{"formula": "Ar–Cs pair (neutral atoms, isolated)", "case": "CM-frame energies, classical scattering off the repulsive wall of the lowest electronic state found", "xc": "scalar-relativistic PBE0", "remark": "not checked against measurements", "elastic momentum-transfer cross section Qm at 100 eV [Å²]": 5.27, "elastic momentum-transfer cross section Qm at 300 eV [Å²]": 3.01, "elastic momentum-transfer cross section Qm at 1000 eV [Å²]": 1.45, "elastic momentum-transfer cross section Qm at 3000 eV [Å²]": 0.701}
{"formula": "La–Ta pair (neutral atoms, isolated)", "case": "CM-frame energies, classical scattering off the repulsive wall of the lowest electronic state found", "xc": "scalar-relativistic r2SCAN", "remark": "not checked against measurements", "elastic momentum-transfer cross section Qm at 100 eV [Å²]": 5.55, "elastic momentum-transfer cross section Qm at 300 eV [Å²]": 3.68, "elastic momentum-transfer cross section Qm at 1000 eV [Å²]": 2.14, "elastic momentum-transfer cross section Qm at 3000 eV [Å²]": 1.21}
{"formula": "V–Pt pair (neutral atoms, isolated)", "case": "CM-frame energies, classical scattering off the repulsive wall of the lowest electronic state found", "xc": "scalar-relativistic LDA", "remark": "not checked against measurements", "elastic momentum-transfer cross section Qm at 100 eV [Å²]": 4.05, "elastic momentum-transfer cross section Qm at 300 eV [Å²]": 2.68, "elastic momentum-transfer cross section Qm at 1000 eV [Å²]": 1.55, "elastic momentum-transfer cross section Qm at 3000 eV [Å²]": 0.845}
{"formula": "isolated neutral Br–Br atom pair", "case": "CM-frame energies, classical scattering off the repulsive wall of the lowest electronic state found", "xc": "scalar-relativistic MP2", "remark": "not checked against measurements", "elastic momentum-transfer cross section Qm at 100 eV [Å²]": 4.47, "elastic momentum-transfer cross section Qm at 300 eV [Å²]": 2.73, "elastic momentum-transfer cross section Qm at 1000 eV [Å²]": 1.45}
{"formula": "Y–Cd pair (neutral atoms, isolated)", "case": "CM-frame energies, classical scattering off the repulsive wall of the lowest electronic state found", "xc": "scalar-relativistic LDA", "remark": "not checked against measurements", "elastic momentum-transfer cross section Qm at 100 eV [Å²]": 5.01, "elastic momentum-transfer cross section Qm at 300 eV [Å²]": 3.15, "elastic momentum-transfer cross section Qm at 1000 eV [Å²]": 1.80, "elastic momentum-transfer cross section Qm at 3000 eV [Å²]": 0.952}
{"formula": "S–Sc pair (neutral atoms, isolated)", "case": "CM-frame energies, classical scattering off the repulsive wall of the lowest electronic state found", "xc": "scalar-relativistic PBE0", "remark": "not checked against measurements", "elastic momentum-transfer cross section Qm at 100 eV [Å²]": 3.28, "elastic momentum-transfer cross section Qm at 300 eV [Å²]": 1.94, "elastic momentum-transfer cross section Qm at 1000 eV [Å²]": 0.876, "elastic momentum-transfer cross section Qm at 3000 eV [Å²]": 0.384}
{"formula": "Ge–W pair (neutral atoms, isolated)", "case": "CM-frame energies, classical scattering off the repulsive wall of the lowest electronic state found", "xc": "scalar-relativistic Hartree-Fock", "remark": "not checked against measurements", "elastic momentum-transfer cross section Qm at 100 eV [Å²]": 4.69, "elastic momentum-transfer cross section Qm at 300 eV [Å²]": 2.97, "elastic momentum-transfer cross section Qm at 1000 eV [Å²]": 1.67, "elastic momentum-transfer cross section Qm at 3000 eV [Å²]": 0.939}
{"formula": "Li–Re pair (neutral atoms, isolated)", "case": "CM-frame energies, classical scattering off the repulsive wall of the lowest electronic state found", "xc": "scalar-relativistic MP2", "remark": "not checked against measurements", "elastic momentum-transfer cross section Qm at 100 eV [Å²]": 2.07, "elastic momentum-transfer cross section Qm at 300 eV [Å²]": 1.13, "elastic momentum-transfer cross section Qm at 1000 eV [Å²]": 0.518, "elastic momentum-transfer cross section Qm at 3000 eV [Å²]": 0.220}